(110)-oriented tetragonal Sn$_3$CdTe$_4$ surface in P4/mmm, #123, 6.2 Å film; DFT-r2SCAN; average nearest-neighbor distance 2.906 angstrom; film thickness (nucleus to nucleus) 3.499 angstrom; smallest interatomic separation 2.872 angstrom
(10$\bar{1}$0)-oriented hexagonal Al$_3$CuCa$_2$ surface in P6$_3$/mmc, #194, 9.7 Å film; DFT-PBEsol; work function Φ 3.0 eV
triclinic Pd$_3$Zr$_2$Te$_{10}$ in P$\bar{1}$, #2, V$_\text{Te}$[0] center (site 5 of 5), 30-atom cell, from the pure elements; r2SCAN-L (remark: doubtful: it includes the strain energy of another functional's geometry); E$_{form}$ 1.2 eV
Hf2AlGa5 in Cmmm; DFT-HSE06 (remark: doubtful: it includes the strain energy of another functional's geometry); E$_{form}$ -0.4 eV per atom
(010)-oriented monoclinic HgCd$_4$S$_3$Te$_2$ surface in Cm, #8, 8.6 Å film; DFT-r2SCAN; conduction band minimum below the vacuum level 4.1 eV
cubic PdPbCs$_2$Cl$_6$ in Fm$\bar{3}$m, #225, Cu$_\text{Pd}$ center, 1 in 4; PET-OMat-S (machine-learned potential); substitution energy -0.4 eV
fergusonite LuNbO4 in C2/c, P substituting for O (4-fold site), 6.25% P; AM05 (remark: doubtful); theoretical largest spacing between adjacent energy levels near the Fermi level 1.261 eV
(101)-oriented tetragonal Al$_2$CuSe$_4$ surface in I$\bar{4}$2m, #121, 4.8 Å film; DFT-PBEsol; density of states within about 0.2 eV of the Fermi energy 0.939 states/eV per atom
monoclinic In$_8$N$_3$P$_2$As$_3$ in Pm, #6, V$_\text{P}$[0] center (site 2 of 2), 32-atom cell; DFT-r2SCAN (remark: doubtful: the moment doesn't fit the electron count, so bands are partly filled on this k-mesh); total magnetic moment per cell 0.664 Bohr magnetons; largest local magnetic moment (spin contribution) 0.038 Bohr magnetons
trigonal Cr$_2$Mo$_3$W$_3$N$_8$ in P3m1, #156, Sn$_\text{Mo}$ center (site 2 of 3), 16.7% Sn; DFT-PBEsol (remark: doubtful: the cells may differ in a second way, such as a distortion that only some of them made, so their differences needn't come from the stated change); average distance from the impurity site to the 6 nearest atoms 2.611 angstrom
LaAu10Ag2 in P-1, neutral La interstitial, 26-atom cell, from the pure elements; vdW-DF2 (remark: doubtful: it includes the strain energy of another functional's geometry); E$_{form}$ 4.8 eV
(11$\bar{2}$0)-oriented trigonal W$_3$VCN$_3$ surface in P3m1, #156, 7.1 Å film; DFT-PBEsol; density of states within about 0.2 eV of the Fermi energy 0.450 states/eV per atom
tetragonal AlPd$_6$Ta in P4/mmm, #123, Ag$_\text{Pd}$ center (next to 4 Al and 8 Pd), 1 in 24; HISS; density of states within about 0.4 eV of the Fermi energy 0.250 states/eV per atom
monoclinic VTiNb$_2$S$_5$O$_3$ in Cm, #8; DFT-HSE06 (remark: doubtful: it includes the strain energy of another functional's geometry); E$_{form}$ -1.7 eV per atom
monoclinic BiGaSr$_4$ in C2/c, #15; PET-MAD-S 1.6 (machine-learned potential); atomic volume 41 Å^3/atom
Ta2W2S3Se5 in Pm, neutral Ta vacancy (site 1 of 2), 24-atom cell; TM; density of states within about 0.4 eV of the Fermi energy 0.243 states/eV per atom
monoclinic AlGa$_4$InP$_6$ in C2, #5, Mg$_\text{In}$ center, 1 in 4; DFT-PBEsol; substitution energy 0.3 eV
(110)-oriented tetragonal AlNb$_2$Ta surface in P4/mmm, #123, 7.2 Å film; r2SCAN+SOC; density of states within about 0.2 eV of the Fermi energy 1.092 states/eV per atom
YNiSiN, (100) film, about 7 Å thick (on the ordered crystal's own axes), with Co for the outermost Ni; DFT-r2SCAN; theoretical electronic band gap 0.0 eV
(110)-oriented cubic InPdPtY surface in F$\bar{4}$3m, #216, 9.5 Å film; DFT-r2SCAN; density of states within about 0.2 eV of the Fermi energy 0.493 states/eV per atom
(10$\bar{1}$0)-oriented hexagonal Mg$_2$Si surface in P$\bar{6}$2m, #189, 6.1 Å film; DFT (LDA) (remark: doubtful); density of states within about 0.2 eV of the Fermi energy 0.600 states/eV per atom
monoclinic Mo$_4$VGeSi$_2$ in C2/c, #15, Zn$_\text{Ge}$ center, 1 in 4; DFT-HSE06; density of states within about 0.4 eV of the Fermi energy 0.431 states/eV per atom
orthorhombic Ni$_3$K$_2$Se$_4$ in Fddd, #70; DFT-r2SCAN; atomic volume 23 Å^3/atom
orthorhombic SnCu$_2$S$_3$ in Fdd2, #43; DFT-HSE06; theoretical electronic band gap 0.5 eV
rhombohedral Pt$_2$Te$_3$ in R$\bar{3}$c, #167, V$_\text{Te}$[0] center, 30-atom cell; DFT-PBEsol; density of states within about 0.4 eV of the Fermi energy 0.498 states/eV per atom
tetragonal Ti$_5$Se$_4$ in I4/m, #87, Ce$_\text{Ti}$ center (12-fold site), 1 in 15; SevenNet-l3i5 (machine-learned potential); substitution energy 1.2 eV
rhombohedral SnPd$_2$Sc$_2$ in R$\bar{3}$m, #166, Sc$_\text{Pd}$[0] center, 35-atom cell, from the pure elements; PET-OMAD-S (machine-learned potential); E$_{form}$ 1.4 eV
(110)-oriented tetragonal ZnAg$_2$La$_3$ surface in P4/mmm, #123, 5.3 Å film; DFT-HSE06 (remark: doubtful: it includes the strain energy of another functional's geometry); surface energy 0.9 J/m^2
tetragonal CeC2 in I4/mmm, (110) surface, 13.1 Å film; r2SCAN+D4 (remark: doubtful: the average over energy may be far from the value at the Fermi level itself, and can even change the other way); density of states within about 0.2 eV of the Fermi energy 1.675 states/eV per atom
tetragonal In$_5$MgSe$_8$ in I$\bar{4}$m2, #119; HISS; density of states within about 0.4 eV of the Fermi energy 0.189 states/eV per atom
BaAu2InSn in I-4m2; HSEsol; density of states within about 0.2 eV of the Fermi energy 0.389 states/eV per atom
hexagonal ZnPtBa in P6$_3$/mmc, #194, V$_\text{Ba}$[0] center (site 2 of 2), 36-atom cell, from the pure elements; DFT-HSE06 (remark: doubtful: it includes the strain energy of another functional's geometry); E$_{form}$ 2.5 eV